Computed values

non-crystalline In–Ga–Zn oxide with [In]:[Ga]:[Zn] = 3:1:1, O atom (bonded to 2 In and 2 Zn at 2.00 to 2.21 Å), pristine structure from quench run 2 by HSE06 on r²SCAN geometries (remark: such values missed their lab check; a learned potential made the glass; the sign means little, as η is near 1) -> NQCC C_Q for ¹⁷O -2.31 MHz
amorphous InGaZnO4, O atom (bonded to 2 In and 1 Zn; 2.87 Å from the defect) at interstitial H (charge -1; as H on metal; nearest metals Zn at 1.8 Å, In at 1.8 Å, In at 2.6 Å, In at 3.2 Å and Ga at 3.3 Å) by r²SCAN (remark: such values missed their lab check; a learned potential made the glass; usually not the lowest form at this charge; includes a lasting rearrangement of the glass) -> NQCC C_Q for ¹⁷O 3.97 MHz, EFG asymmetry parameter η 0.77
non-crystalline In–Ga–Zn oxide with [In]:[Ga]:[Zn] = 2:1:1, O atom (bonded to 3 In at 2.07 to 2.17 Å), pristine structure from quench run 1 by LAK on r²SCAN geometries (remark: such values missed their lab check; a learned potential made the glass) -> NQCC C_Q for ¹⁷O 4.05 MHz
non-crystalline In–Ga–Zn oxide with [In]:[Ga]:[Zn] = 10:1:1, O atom (bonded to 4 In; 3.32 Å from the defect) at interstitial H (charge -1; as H on metal; nearest metals In at 1.7 Å, In at 2.2 Å, Zn at 2.3 Å, Zn at 3.4 Å and In at 3.5 Å) by HSE06 on r²SCAN geometries (remark: such values missed their lab check; a learned potential made the glass; usually not the lowest form at this charge; includes a lasting rearrangement of the glass) -> NQCC C_Q for ¹⁷O -1.69 MHz
amorphous GaZnO_x (Ga/Zn = 1/5), O atom (bonded to 1 Ga and 3 Zn; 3.68 Å from the defect) at interstitial H (charge +1; as a hydroxyl; nearest metals Zn at 2.4 Å, Zn at 2.4 Å, Zn at 2.6 Å, Zn at 2.8 Å and Zn at 2.8 Å) by HSE06 on r²SCAN geometries (remark: such values missed their lab check; a learned potential made the glass; includes a lasting rearrangement of the glass) -> NQCC C_Q for ¹⁷O 3.40 MHz
non-crystalline In–Ga–Zn oxide with [In]:[Ga]:[Zn] = 1:1:4, O atom (bonded to 2 In and 1 Ga at 1.82 to 2.19 Å), pristine structure from quench run 1 by HSE06 on r²SCAN geometries (remark: such values missed their lab check; a learned potential made the glass) -> NQCC C_Q for ¹⁷O 4.46 MHz
Ga2O3 in the amorphous state, O atom (bonded to 3 Ga; 2.70 Å from the defect) at an O vacancy holding one H (charge -1; as H on metal; the missing O was bonded to 3 Ga; nearest metals Ga at 1.1 Å, Ga at 1.6 Å, Ga at 2.5 Å, Ga at 3.1 Å and Ga at 3.4 Å) by LAK on r²SCAN geometries (remark: such values missed their lab check; a learned potential made the glass; metals trap two of the electrons, and in HSE06 such forms are almost never as stable as charge +1) -> NQCC C_Q for ¹⁷O 5.39 MHz
non-crystalline In–Ga–Zn oxide with [In]:[Ga]:[Zn] = 3:1:2, O atom (neighbours Zn at 1.89 Å (which has 4 O), Zn at 1.91 Å (5 O), In at 2.10 Å (6 O); 3.59 Å from the defect) at an O vacancy holding one H (charge -1; as H on metal; the missing O was bonded to 3 In and 1 Zn; nearest metals In at 1.7 Å, In at 2.1 Å, In at 2.5 Å, In at 2.7 Å and Zn at 3.7 Å) by LAK on r²SCAN geometries (remark: such values missed their lab check; a learned potential made the glass; it may ionize in a larger cell; metals trap two of the electrons, and in HSE06 such forms are almost never as stable as charge +1) -> NQCC C_Q for ¹⁷O 3.29 MHz, EFG asymmetry parameter η 0.51
non-crystalline In–Ga–Zn oxide with [In]:[Ga]:[Zn] = 4:1:1, O atom (bonded to 3 In; 3.25 Å from the defect) at an O vacancy holding one H (charge -1; as H on metal; the missing O was bonded to 1 In and 2 Ga; nearest metals Zn at 1.7 Å, In at 1.8 Å, In at 2.3 Å, In at 2.4 Å and Ga at 3.5 Å) by r²SCAN (remark: such values missed their lab check; a learned potential made the glass; metals trap two of the electrons, and in HSE06 such forms are almost never as stable as charge +1) -> NQCC C_Q for ¹⁷O 5.23 MHz, EFG asymmetry parameter η 0.38
amorphous In-Ga-Zn oxide (In:Ga:Zn = 5:1:6), O atom (bonded to 2 In and 2 Zn at 2.00 to 2.21 Å), defect-free, quenched sample 4 by r²SCAN with semicore states (remark: such values missed their lab check; a learned potential made the glass; the sign means little, as η is near 1) -> NQCC C_Q for ¹⁷O 2.26 MHz
amorphous In-Ga-Zn oxide (In:Ga:Zn = 1:1:2), O atom (bonded to 1 In and 2 Ga at 1.84 to 2.20 Å), defect-free, quenched sample 5 by HSE06 on r²SCAN geometries (remark: such values missed their lab check; a learned potential made the glass) -> NQCC C_Q for ¹⁷O 5.39 MHz
non-crystalline In–Ga–Zn oxide with [In]:[Ga]:[Zn] = 2:2:1, O atom (neighbours In at 2.08 Å (which has 5 O), In at 2.08 Å (6 O), In at 2.11 Å (5 O); 2.6 Å from the defect) at interstitial H (charge -1; as H on metal; nearest metals In at 1.9 Å, In at 2.0 Å, Ga at 2.6 Å, Ga at 3.1 Å and In at 3.1 Å) by r²SCAN (remark: such values missed their lab check; a learned potential made the glass; usually not the lowest form at this charge) -> NQCC C_Q for ¹⁷O 4.40 MHz, EFG asymmetry parameter η 0.60
non-crystalline In–Ga–Zn oxide with [In]:[Ga]:[Zn] = 1:3:2, O atom (neighbours Ga at 1.85 Å (which has 4 O), Ga at 1.87 Å (4 O), Zn at 2.14 Å (3 O), Zn at 2.31 Å (4 O); 2.53 Å from the defect) at an O vacancy (charge 0; the missing O was bonded to 1 Ga and 3 Zn; nearest metals Zn at 1.4 Å, Ga at 1.6 Å, Zn at 2.0 Å, Zn at 2.0 Å and Ga at 3.1 Å) by HSE06 on r²SCAN geometries (remark: such values missed their lab check; a learned potential made the glass) -> NQCC C_Q for ¹⁷O 3.99 MHz, EFG asymmetry parameter η 0.69
non-crystalline In–Ga–Zn oxide with [In]:[Ga]:[Zn] = 1:2:1, O atom (bonded to 1 Ga and 2 Zn; 2.43 Å from the defect) at an O vacancy holding one H (charge -1; as H on metal; the missing O was bonded to 1 In, 2 Ga and 1 Zn; nearest metals Ga at 1.6 Å, In at 1.8 Å, Ga at 2.1 Å, Zn at 2.6 Å and Zn at 3.6 Å) by LAK on r²SCAN geometries (remark: such values missed their lab check; a learned potential made the glass; metals trap two of the electrons, and in HSE06 such forms are almost never as stable as charge +1) -> NQCC C_Q for ¹⁷O 4.04 MHz
amorphous InGaO_x (In/Ga = 3/1), O atom (bonded to 3 Ga; 3.57 Å from the defect) at interstitial H (charge -1; as H on metal; nearest metals In at 1.8 Å, In at 1.9 Å, Ga at 2.8 Å, Ga at 3.0 Å and Ga at 3.7 Å) by HSE06 on r²SCAN geometries (remark: such values missed their lab check; a learned potential made the glass; usually not the lowest form at this charge) -> NQCC C_Q for ¹⁷O 3.80 MHz
non-crystalline In–Ga–Zn oxide with [In]:[Ga]:[Zn] = 2:1:2, O atom (bonded to 2 In, 1 Ga and 1 Zn; 3.20 Å from the defect) at an O vacancy (charge 0; the missing O was bonded to 2 In, 1 Ga and 1 Zn; nearest metals Zn at 1.5 Å, In at 1.9 Å, Ga at 2.5 Å, In at 2.6 Å and Zn at 3.1 Å) by HSE06 on r²SCAN geometries (remark: such values missed their lab check; a learned potential made the glass) -> NQCC C_Q for ¹⁷O -2.14 MHz
non-crystalline In–Ga–Zn oxide with [In]:[Ga]:[Zn] = 5:1:3, O atom (bonded to 2 In and 2 Zn; 3.37 Å from the defect) at an O vacancy (charge 0; the missing O was bonded to 2 In and 1 Zn; nearest metals In at 1.4 Å, In at 2.1 Å, Zn at 2.2 Å, In at 3.2 Å and Zn at 3.3 Å) by HSE06 on r²SCAN geometries (remark: such values missed their lab check; a learned potential made the glass) -> NQCC C_Q for ¹⁷O 2.18 MHz
amorphous InGaO_x (In/Ga = 1/5), O atom (bonded to 1 In and 2 Ga at 1.83 to 2.16 Å), pristine structure from quench run 1 by HSE06 on r²SCAN geometries (remark: such values missed their lab check; a learned potential made the glass) -> NQCC C_Q for ¹⁷O 4.84 MHz
amorphous InGaO_x (In/Ga = 2/1), O atom (bonded to 2 In and 1 Ga; 2.73 Å from the defect) at an O vacancy holding one H (charge +1; as H on metal; the missing O was bonded to 1 In and 2 Ga; nearest metals Ga at 2.1 Å, Ga at 2.5 Å, In at 3.1 Å, Ga at 3.2 Å and Ga at 3.6 Å) by HSE06 on r²SCAN geometries (remark: such values missed their lab check; a learned potential made the glass) -> NQCC C_Q for ¹⁷O 5.27 MHz
non-crystalline In–Ga–Zn oxide with [In]:[Ga]:[Zn] = 4:2:3, O atom (bonded to 1 In, 1 Ga and 2 Zn at 1.84 to 2.28 Å), pristine structure from quench run 1 by LAK on r²SCAN geometries (remark: such values missed their lab check; a learned potential made the glass) -> NQCC C_Q for ¹⁷O 4.04 MHz
amorphous InZnO_x (In/Zn = 5/1), O atom (bonded to 4 In; 3.98 Å from the defect) at an O vacancy (charge +2; the missing O was bonded to 1 In and 2 Zn; nearest metals In at 2.4 Å, Zn at 2.4 Å, Zn at 2.7 Å, In at 3.6 Å and In at 3.7 Å) by r²SCAN (remark: such values missed their lab check; a learned potential made the glass) -> NQCC C_Q for ¹⁷O -2.24 MHz, EFG asymmetry parameter η 0.28
non-crystalline In–Ga–Zn oxide with [In]:[Ga]:[Zn] = 2:1:3, O atom (bonded to 1 In and 3 Zn; 2.69 Å from the defect) at an O vacancy holding one H (charge -1; as H on metal; the missing O was bonded to 2 In and 2 Zn; nearest metals Zn at 1.9 Å, In at 1.9 Å, Zn at 2.3 Å, In at 2.6 Å and Zn at 3.7 Å) by LAK on r²SCAN geometries (remark: such values missed their lab check; a learned potential made the glass; it may ionize in a larger cell; metals trap two of the electrons, and in HSE06 such forms are almost never as stable as charge +1) -> NQCC C_Q for ¹⁷O -1.91 MHz
amorphous GaZnO_x (Ga/Zn = 2/1), O atom (neighbours Ga at 1.89 Å (which has 4 O), Ga at 1.91 Å (4 O), Ga at 1.96 Å (5 O); 2.47 Å from the defect) at an O vacancy (charge +2; the missing O was bonded to 3 Ga; nearest metals Ga at 2.2 Å, Ga at 2.2 Å, Ga at 2.8 Å, Ga at 3.3 Å and Zn at 3.4 Å) by LAK on r²SCAN geometries (remark: such values missed their lab check; a learned potential made the glass; includes a lasting rearrangement of the glass; the sign means little, as η is near 1) -> NQCC C_Q for ¹⁷O 4.87 MHz, EFG asymmetry parameter η 0.90
amorphous In-Zn oxide (In:Zn = 1:3), O atom (bonded to 1 In and 3 Zn; 4.00 Å from the defect) at an O vacancy (charge 0; the missing O was bonded to 1 In and 3 Zn; nearest metals Zn at 1.7 Å, Zn at 1.9 Å, In at 2.2 Å, Zn at 2.4 Å and Zn at 3.1 Å) by r²SCAN (remark: such values missed their lab check; a learned potential made the glass; it may ionize in a larger cell) -> NQCC C_Q for ¹⁷O 3.58 MHz, EFG asymmetry parameter η 0.28